DFT results

r2SCAN predicts that ZrNbO4 in P-4m2 (-0.75% biaxial strain in the (001) plane) has a lattice parameter a of 3.548 Å, a lattice parameter c of 5.149 Å, a mass per unit volume of 6.355 g/cm³, a mean nearest-neighbour distance of 2.046 Å, a shortest Zr–X distance (X in the first shell) of 2.061 Å and a first-shell Zr bond distance (max.) of 2.061 Å.
SevenNet-0+D3(BJ) (machine-learned potential) predicts that ordered LiGa0.5Al0.5O2 in C2221, No. 20 (remark: without LO-TO splitting) has a highest optical phonon frequency at Γ of 789 cm^-1.
PBE+D3(BJ) predicts that ZrPtS4 in P2/c, No. 13 (at 4 GPa) has a first-shell S bond distance (max.) of 2.557 Å and a ΔV/V of -8.051 %.
PW91 gives GeWO5 in I4mm, No. 107 (remark: doubtful: it includes the strain energy of another functional's geometry) a ΔEf of -1.8 eV/atom.
PBEsol predicts that NbSiC2 in P3m1, No. 156 (P3m1 order with 12% unlike pairs) has a mean atomic volume of 12 Å3/atom.
PBE predicts that Fe2Mn3Ni3 in P-4m2 (on the lattice of Fe2Pt3Ni3) (remark: doubtful) has a D(E) averaged from about 0.2 eV below to about 0.2 eV above EF of 0.905 states/eV per atom and a spin polarisation near the Fermi level of -52.93 %.
r2SCAN gives LiMoP2O8 in P3, No. 143 a maximum local spin moment of 0.936 μB.
PBEsol predicts that PbTa2O6 in R3, No. 146 has a me* of 1.06 mₑ.
MACE-MPA-0 (machine-learned potential) gives LaPt3Ga2 in P6/mmm, No. 191 (+2% biaxial strain in the (0001) plane) a mean atomic volume of 19 Å3/atom.
GLLB-SC predicts that TiSiC2 in P3m1 (+1.2% biaxial strain in the (0001) plane) (remark: doubtful) has a me* of 0.39 mₑ.
PBE predicts that CdS in P-6m2, No. 187 (remark: doubtful: it includes the strain energy of another functional's geometry) has a total energy per atom referenced to the zinc-blende (B3) structure of 338.8 meV atom⁻¹.
LDA predicts that Fe3Co in Cmmm, No. 65 (+0.75% uniaxial strain along [001]) has a first-shell Co bond distance (max.) of 2.389 Å and an average transverse strain of -0.200 %.